{"formula": "Al2PSb", "sg": "No. 26", "case": "-1% (001) biaxial strain", "xc": "r2SCAN meta-GGA", "longest distance from Al to its first shell of neighbours [Å]": 2.658, "strain normal to the (001) plane [%]": 0.455}